Calculations on hcp Ir in P6<sub>3</sub>/mmc, #194 (pressure: 5 GPa) with DFT (PBEsol) yield a lowest optical phonon at the zone centre (negative if imaginary) of 126.2 cm⁻¹.